[MACE-MPA-0 (machine-learned potential)] CrCoSi2 (001) (P21), 9.1 Å film: E_surf = 2.1 J/m2
[DFT (PBE)] AlScO3 (11-20) (R3c), 10.2 Å film: E_surf = 1.4 J/m2
[DFT-LDA] HfSnO4 (110) (I41md), 4.8 Å film (remark: doubtful: it includes the strain energy of another functional's geometry): E_surf = 1.6 J/m2
[r2SCAN meta-GGA] Ba5P4 (100) (Pnma), 8.3 Å film (remark: doubtful: it includes the strain energy of another functional's geometry): E_surf = 0.5 J/m2
[CHGNet 0.3.0 (machine-learned potential)] TiIrO4 (Cmmm), (100) surface, 9.6 Å film: E_surf = 0.7 J/m2
[PET-OMat-S (machine-learned potential)] layered hexagonal AlN (0001), 6.3 Å film: E_surf = 0.8 J/m2
[DFT-LDA] SnCdSrH2 (11-20) (P3m1), 14.2 Å film (remark: doubtful: it includes the strain energy of another functional's geometry): E_surf = 0.7 J/m2
[r2SCAN meta-GGA] MnP-type NiSi (001) (Pnma), 5.6 Å film: E_surf = 2.1 J/m2
[DFT (PBE)] Zn2Te3O8 (C2/c), (001) surface, 17.3 Å film (remark: doubtful: it includes the strain energy of another functional's geometry): E_surf = 0.3 J/m2
[DFT (PBEsol)] InYN2 (110) (P4/mmm), 7.2 Å film: E_surf = 1.0 J/m2
[MACE-MPA-0 (machine-learned potential)] TaO2 (I41/amd), (110) surface, 7.1 Å film: E_surf = 1.5 J/m2
[MACE-MPA-0 (machine-learned potential)] Zn2SiO4 (010) (Pbam), 14.0 Å film: E_surf = 0.8 J/m2